DFT results

With GGA-PBEsol, we obtain for polar orthorhombic (Pca21) ZrO2 with Ge on 6.25% of the cation sites ((001) film at -3% biaxial strain, one quasi-random Zr30Ge2O64 cell, uniform polarization reversal with the polar and spacer layers swapping roles) (remark: not checked against measurements) a switching barrier E_b of 24.2 meV per formula unit, an end-point energy difference of the switching path (final minus initial) at fixed dopant arrangement of 0.0 meV per formula unit and a ½ΔP on switching, c-axis component of 56.1 μC/cm².

Calculations on wurtzite ZnO with Cd on 4.17% of the cation sites (stress-free, one quasi-random Zn46Cd2O48 cell, lowest unconstrained path found for polarization reversal in 48 formula units) with DFT-LDA (remark: not checked against measurements) yield a switching barrier E_b of 64.3 meV per formula unit.

Calculations on polar orthorhombic ZrO2 (space group 29) with cation-site Ba at 3.12% and compensating O vacancies on 1.56% of the O sublattice ((001) epitaxial film, biaxial strain of +2%, alloy modelled by one Zr31BaO63 SQS, spatially uniform switching where the spacer layers turn polar and the polar layers turn into spacers) with r²SCAN (remark: not checked against measurements) yield a switching barrier E_b of 17.9 meV per formula unit, an end-point energy difference of the switching path (final minus initial) at fixed dopant arrangement of 16.4 meV per formula unit and a ½ΔP on switching, c-axis component of 37.5 μC/cm².

With DFT-LDA, we obtain for polar orthorhombic (Pca21) HfO2 with Sc on 6.25% of the cation sites and compensating vacancies on 1.56% of the O sites (stress-free, one quasi-random Hf30Sc2O63 cell, uniform polarization reversal with oxygen crossing the cation planes, through Pbcm) (remark: not checked against measurements) a switching barrier E_b of 162.6 meV per formula unit, an end-point energy difference of the switching path (final minus initial) at fixed dopant arrangement of 1.8 meV per formula unit and a ½ΔP on switching, c-axis component of 67.0 μC/cm².

Calculations on polar orthorhombic Hf0.5Zr0.5O2 (space group 29) with cation-site La at 6.25% and compensating O vacancies on 1.56% of the O sublattice ((001) epitaxial film, biaxial strain of -1%, alloy modelled by one Hf15Zr15La2O63 SQS, spatially uniform switching where the spacer layers turn polar and the polar layers turn into spacers) with GGA-PBEsol (remark: not checked against measurements) yield a switching barrier E_b of 52.6 meV per formula unit, an end-point energy difference of the switching path (final minus initial) at fixed dopant arrangement of 33.0 meV per formula unit and a ½ΔP on switching, c-axis component of 49.9 μC/cm².

With HSE06 on r2SCAN+rVV10 geometries, we obtain for wurtzite-type GaN with indium substituted on 25% of the cation sites (zero stress, one Ga36In12N48 SQS supercell, coherent switching path through the planar layered-hexagonal structure) (remark: not checked against measurements) a switching barrier E_b of 445.7 meV per formula unit.

Calculations on polar Pca2₁ ZrO2 with cation-site fractions of 6.25% Y and 6.25% Nb (film orientation (001), -2% biaxial strain, single quasi-random Zr28Y2Nb2O64 supercell, lowest unconstrained path located for switching 32 formula units) with r²SCAN (remark: not checked against measurements; the path passes a structure below both polar states) yield a switching barrier E_b of 28.7 meV per formula unit.

Calculations on polar orthorhombic Hf0.5Zr0.5O2 (space group 29) with cation-site Ga at 6.25% and compensating O vacancies on 1.56% of the O sublattice (film orientation (111), 0% biaxial strain, single quasi-random Hf15Zr15Ga2O63 supercell, lowest unconstrained path located for switching 32 formula units) with HSE06 on r2SCAN+rVV10 geometries (remark: not checked against measurements) yield a switching barrier E_b of 25.5 meV per formula unit.

With GGA-PBEsol, we obtain for wurtzite-type AlN with gadolinium substituted on 8.33% of the cation sites (biaxially strained (+3%) (0001) film, single Al44Gd4N48 SQS, coherent polarization reversal through the layered hexagonal phase) (remark: not checked against measurements) a switching barrier E_b of 189.6 meV per formula unit and an end-point energy difference of the switching path (final minus initial) at fixed dopant arrangement of 0.5 meV per formula unit.

With HSE06 on r2SCAN+rVV10 geometries, we obtain for polar orthorhombic Hf0.5Zr0.5O2 (space group 29) with cation-site Ca at 3.12% and compensating O vacancies on 1.56% of the O sublattice (ε = -2% (biaxial), (111) film, Zr16Hf15CaO63 SQS supercell, uniform P reversal, oxygen moving across the cation planes via a Pbcm structure) (remark: not checked against measurements) a switching barrier E_b of 164.0 meV per formula unit.

Calculations on wurtzite Al0.75Sc0.25N with Lu on 2.08% of the cation sites (stress-free, one quasi-random Al35Sc12LuN48 cell, uniform polarization reversal through the layered hexagonal structure) with r2SCAN+rVV10 (remark: not checked against measurements) yield a switching barrier E_b of 118.6 meV per formula unit, an end-point energy difference of the switching path (final minus initial) at fixed dopant arrangement of 7.6 meV per formula unit and a ½ΔP on switching, c-axis component of 116.1 μC/cm².

With HSE06 on r2SCAN+rVV10 geometries, we obtain for ZrO2 (polar orthorhombic, Pca2_1) co-doped with Y on 6.25% and Ti on 3.12% of cation sites, with charge-compensating vacancies on 1.56% of the O sublattice (stress-free, one Zr29Y2TiO63 SQS, homogeneous ferroelectric reversal along the tetragonal-mediated path) (remark: not checked against measurements) a switching barrier E_b of 22.0 meV per formula unit.

Calculations on polar orthorhombic (Pca21) ZrO2 with Gd on 3.12% of the cation sites and Ta on 3.12% of the cation sites (stress-free, one quasi-random Zr30GdTaO64 cell, uniform polarization reversal with oxygen crossing the cation planes, through Pbcm) with GGA-PBEsol (remark: not checked against measurements) yield a switching barrier E_b of 133.7 meV per formula unit, an end-point energy difference of the switching path (final minus initial) at fixed dopant arrangement of 0.1 meV per formula unit and a ½ΔP on switching, c-axis component of 66.4 μC/cm².

Calculations on polar orthorhombic Hf0.5Zr0.5O2 (space group 29) with a cation-site Ce fraction of 25% (σ = 0, Hf12Zr12Ce8O64 SQS (one configuration), lowest path found for P reversal of 32 f.u., no constraint on the path) with r2SCAN+rVV10 (remark: not checked against measurements; the saddle is unconfirmed) yield a switching barrier E_b of 9.0 meV per formula unit.

Calculations on polar orthorhombic HfO2 (space group 29) with cation-site Al at 18.8% and compensating O vacancies on 4.69% of the O sublattice (fully relaxed, one Hf26Al6O61 SQS, uniform shift-across (SA) switching path through Pbcm, O passing through the cation planes) with r2SCAN+rVV10 (remark: not checked against measurements; the polar phase is strongly distorted) yield a switching barrier E_b of 159.0 meV per formula unit, an end-point energy difference of the switching path (final minus initial) at fixed dopant arrangement of -16.1 meV per formula unit and a ½ΔP on switching, c-axis component of 85.3 μC/cm².

Calculations on wurtzite-type Ga0.75Sc0.25N with aluminum substituted on 25% of the cation sites (zero stress, one Ga24Sc12Al12N48 SQS supercell, coherent switching path through the planar layered-hexagonal structure) with DFT-LDA (remark: not checked against measurements) yield a switching barrier E_b of 196.8 meV per formula unit and an end-point energy difference of the switching path (final minus initial) at fixed dopant arrangement of 2.0 meV per formula unit.

Calculations on polar orthorhombic ZrO2 (space group 29) with a cation-site Ti fraction of 6.25% ((001) epitaxial film, biaxial strain of -2%, alloy modelled by one Zr30Ti2O64 SQS, spatially uniform switching where the spacer layers turn polar and the polar layers turn into spacers) with GGA-PBEsol (remark: not checked against measurements) yield a switching barrier E_b of 44.2 meV per formula unit, an end-point energy difference of the switching path (final minus initial) at fixed dopant arrangement of 0.0 meV per formula unit and a ½ΔP on switching, c-axis component of 61.9 μC/cm².

Calculations on wurtzite AlN with Zr on 6.25% of the cation sites and compensating vacancies on 2.08% of the cation sites (stress-free, one quasi-random Al44Zr3N48 cell, uniform polarization reversal through the layered hexagonal structure) with r²SCAN (remark: not checked against measurements) yield a switching barrier E_b of 170.8 meV per formula unit, an end-point energy difference of the switching path (final minus initial) at fixed dopant arrangement of 0.1 meV per formula unit and a ½ΔP on switching, c-axis component of 125.7 μC/cm².

With DFT-LDA, we obtain for wurtzite Al0.75Sc0.25N with Ga on 16.7% of the cation sites ((0001) film at +2% biaxial strain, one quasi-random Al28Sc12Ga8N48 cell, lowest unconstrained path found for polarization reversal in 48 formula units) (remark: not checked against measurements) a switching barrier E_b of 62.5 meV per formula unit.

Calculations on wurtzite-type Al0.67Sc0.33N doped with titanium on 2.08% of the cation sites and carbon on 2.08% of the anion sites (σ = 0, Al31Sc16TiCN47 SQS (one configuration), lowest path found for P reversal of 48 f.u., no constraint on the path) with HSE06 on r2SCAN+rVV10 geometries (remark: not checked against measurements) yield a switching barrier E_b of 56.1 meV per formula unit.

With DFT-LDA, we obtain for Y,F-codoped polar orthorhombic ZrO2 (Pca2₁) with Y on 3.12% of cation sites and F on 1.56% of anion sites (fully relaxed at zero stress, one Zr31YO63F special quasirandom structure, uniform switching path that exchanges the polar and spacer layers) (remark: not checked against measurements) a switching barrier E_b of 46.1 meV per formula unit, an end-point energy difference of the switching path (final minus initial) at fixed dopant arrangement of 16.9 meV per formula unit and a ½ΔP on switching, c-axis component of 54.9 μC/cm².

Calculations on polar orthorhombic HfO2 (space group 29) with cation-site Ba at 3.12% and compensating O vacancies on 1.56% of the O sublattice (film orientation (001), +3% biaxial strain, single quasi-random Hf31BaO63 supercell, lowest unconstrained path located for switching 32 formula units) with GGA-PBEsol (remark: not checked against measurements) yield a switching barrier E_b of 40.5 meV per formula unit.

With HSE06 on r2SCAN+rVV10 geometries, we obtain for wurtzite Ga0.75Sc0.25N with In on 12.5% of the cation sites (stress-free, one quasi-random Ga30Sc12In6N48 cell, uniform polarization reversal through the layered hexagonal structure) (remark: not checked against measurements) a switching barrier E_b of 258.9 meV per formula unit.

With r2SCAN+rVV10, we obtain for wurtzite-type Al0.67Sc0.33N doped with calcium on 2.08% of the cation sites and oxygen on 2.08% of the anion sites (σ = 0, Al31Sc16CaN47O SQS (one configuration), lowest path found for P reversal of 48 f.u., no constraint on the path) (remark: not checked against measurements) a switching barrier E_b of 65.0 meV per formula unit.